Simulation summary

Y6GaAs2Se3 (space group C2/m, monoclinic), neutral native gallium interstitial (Ga_i), 36-atom supercell
functional: PBEsol
remark: doubtful: it relaxed to a cell whose proportions differ from the given one's by over 8%
D(E) averaged from about 0.4 eV below to about 0.4 eV above EF: 0.345 states/eV per atom

Ba2TaO4 (space group I4/mmm, tetragonal)
functional: PBEsol
D(E) averaged from about 0.4 eV below to about 0.4 eV above EF: 0.333 states/eV per atom

Ru5Si3 (space group P6_3/mcm, hexagonal)
functional: TM
D(E) averaged from about 0.4 eV below to about 0.4 eV above EF: 0.680 states/eV per atom

ScNi6P4 (space group P-6m2, hexagonal), neutral hydrogen interstitial (H_i), 33-atom cell, chemical potentials of the pure elements
functional: MS-PBEl
remark: doubtful: it includes the strain energy of another functional's geometry
energy of formation: 1.44 eV

Bi4Ta2O11 (space group P-1), Zr substituting for Ta (site 1 of 2), 1 in 4
functional: TM
M_tot per cell: 1 μB
largest local magnetic moment (spin contribution): 0.172 μB

PdNiF6(11-20) surface (space group R-3, rhombohedral), 12.3-Å-thick slab
functional: PBEsol
electron affinity (EA): 7.98 eV

Zr2VCo3(10-10) surface (space group P6_3/mmc, hexagonal), 13.0-Å-thick slab
functional: vdW-DF3-opt1
remark: doubtful: it includes the strain energy of another functional's geometry
specific surface energy: 2.55 J/m²

Ba2MgAu (space group R3m, rhombohedral)
functional: PBEsol
C13: 7.91 GPa
C33: 15.23 GPa
C44: 5.47 GPa
ν (Hill average): 0.370
polycrystalline longitudinal sound velocity: 2.011 km/s
transverse elastic wave velocity in the polycrystal: 0.914 km/s

In5Ga2P4As3 (space group Cm, monoclinic), neutral indium monovacancy (V_In) (site 2 of 5), 42-atom supercell
functional: r2SCAN
mean radial shift ⟨Δr⟩ of the defect's first neighbours (negative if inward): -0.302 Å
displacement d_max of the most displaced host atom: 0.360 Å

Fe2Co3Pt (space group P4/mmm, tetragonal)
functional: PBEsol
D(E) averaged from about 0.4 eV below to about 0.4 eV above EF: 0.853 states/eV per atom
spin polarization around the Fermi energy: -47.86 %
largest local magnetic moment (spin contribution): 2.724 μB

Sb6S4Te5 (space group C2/m, monoclinic)
functional: HSE06+D3
calculated min. direct gap: 0.780 eV

Y3Ta6ON11 (space group Amm2, orthorhombic), near pair
functional: r2SCAN+rVV10+SOC
remark: doubtful: it includes the strain energy of another functional's geometry
pair binding energy (negative = bound): 0.054 eV

TaSnSSe3 (space group P3m1, trigonal), neutral tin on the tantalum site (Sn_Ta), 24-atom cell, chemical potentials of the pure elements
functional: LDA
remark: doubtful: it includes the strain energy of another functional's geometry
energy of formation: 1.03 eV

MnAu2Ag6(100) surface (space group C2/m, monoclinic), 11.7-Å-thick slab
functional: r2SCAN
total magnetic moment per atom: 0.48 Bohr magnetons per atom

In3Ga3PAs5 (space group Pm, monoclinic), indium-site zinc (Zn_In) (next to 2 As and 2 P), substituted fraction x = 1/6
functional: r2SCAN
substitutional energy: 0.64 eV

Y2HfGa2(100) surface (space group P4/mbm, tetragonal), 14.5-Å-thick slab
functional: r2SCAN
D(E) averaged from about 0.2 eV below to about 0.2 eV above EF: 0.981 states/eV per atom